Simulation summary

We ran DFT-HSE06 on a substitutional Os impurity at the Al site (Os_Al) in wurtzite AlN (charge -1, spin 1, about C3v symmetry, nucleus: Al with 4 N at 1.88 to 1.90 Å, 5.42 Å from the atom with the most spin, mean of 3 alike) and found that its ²⁷Al nuclear quadrupole coupling constant (NQCC) is 2.13 MHz, its η_EFG is 0.29 and its integrated spin magnetization in the atom's Voronoi volume is 0.002 electrons.